DFT results

crystal, case, functional, shortest bond from adsorbate Ti to surface Cu [Å], shortest bond from adsorbate O to surface Cu [Å], largest change in Ti-O bond length on adsorption [Å], largest change in C-O bond length on adsorption [Å]
Ti(OMe)4 adsorbed on bare Cu(111), "adsorbed without dissociation, 1.14/nm²", r²SCAN+rVV10, 3.17, 2.11, 0.060, 0.019